First-principles data

At the r2SCAN+rVV10 level, the band of the O-H stretch of hydrogen-bonded OH bonded to Si (one mode per cell) at the reacting site after the step O-H* + (O)2Hf(C5H5)(NMe2)* → (O)3Hf(C5H5)* + HNMe2 (earlier: HfCp(NMe2)3 binds at O-H and loses NMe2 as HNMe2, then the grafted group loses NMe2 as HNMe2 to another O-H) on amorphous SiO₂ with 4.1 OH/nm² (A_cell = 1.5 nm²) (remark: such values missed their lab check in r2SCAN+rVV10; one small patch, and a learned potential made the glass; the product may have lower forms; rough for a hydrogen-bonded group) shows a ν_anh (Morse estimate) of 3456 cm-1.